Computed values

1. Co₃PtNi₂ (P3m1, #156), (112̄0) facet, 6.4 Å film: PBEsol density of states within about 0.2 eV of the Fermi level 1.223 states/eV per atom, spin polarisation near the Fermi level -70.31 %, largest spin moment on one atom 1.976 μB
2. WCo2Ni (I4/mmm): r2SCAN+rVV10 density of states within about 0.2 eV of the Fermi level 1.037 states/eV per atom, mean Fermi velocity 2.415 10⁵ m/s
3. YIr2GaSi (P4/nmm), (100) surface, 10.2 Å film: LDA density of states within about 0.2 eV of the Fermi level 0.649 states/eV per atom
4. ordered Hf₀.₅Zr₁.₅Pd (P4mm, #99): r²SCAN density of states within about 0.2 eV of the Fermi level 0.658 states/eV per atom
5. Mg₂GaAl₂ (P2/m, #10): r²SCAN density of states within about 0.2 eV of the Fermi level 0.362 states/eV per atom
6. Ti₃NbFe₂ (P4/mmm, #123), (1 1 0) facet, 10.4 Å film: PBEsol density of states within about 0.2 eV of the Fermi level 0.824 states/eV per atom
7. BaYPt₂P₂ (P3̄m1, #164), (112̄0) facet, 4.1 Å film: r2SCAN+D3(BJ)-ATM+SOC (remark: doubtful) density of states within about 0.2 eV of the Fermi level 0.419 states/eV per atom
8. PtPd₅GeSi₂ (Amm2, #38): r²SCAN density of states within about 0.2 eV of the Fermi level 0.198 states/eV per atom
9. ordered Ba₀.₅Sr₀.₅ (Fd3̄m, #227): r2SCAN+SOC density of states within about 0.2 eV of the Fermi level 1.527 states/eV per atom, mean Fermi velocity 2.360 10⁵ m/s
10. GdGa₂ (P6/mmm, #191), (101̄1) facet, 10.8 Å film: HSE06 density of states within about 0.2 eV of the Fermi level 0.362 states/eV per atom, spin polarisation near the Fermi level -6.38 %, largest spin moment on one atom 7.160 μB
11. ScPt₂Zn₂Ga₂ (R3̄m, #166), (0001) facet, 20.7 Å film: r2SCAN-L density of states within about 0.2 eV of the Fermi level 0.463 states/eV per atom
12. Mo₂ReS₅Te (Cm, #8): r2SCAN+D3(BJ)-ATM+SOC density of states within about 0.2 eV of the Fermi level 0.379 states/eV per atom